Computed values

Task: estimate the revPBE result for trigonal Ag₃O₂Rb (P3̄m1).
Answer: hole effective mass (harmonic mean over directions) 0.882 m0

Q: What does GFN1-xTB (tight binding) give for SiGe (P63/mmc)?
A: The density of states within about 0.2 eV of the Fermi energy is 0.495 states/eV per atom, the mean Fermi velocity ⟨vF⟩ is 6.308 10⁵ m/s and the energy difference ΔE with respect to the P6̄m2 phase is 364.4 meV atom⁻¹.

Q: What does PBE give for rhombohedral ordered Ba₀.₅Sr₀.₅TiO₃ (R3m) (biaxial ε∥ = -1.6%, (0001) plane) (remark: doubtful)?
A: The hole effective mass (harmonic mean over directions) is 1.202 m0.

Task: estimate the PBEsol+D3 result for hexagonal CuLu₃S₃Te₂ (P6̄2m) (biaxial ε∥ = +1.5%, (101̄0) plane).
Answer: calculated bandgap energy 1.5 eV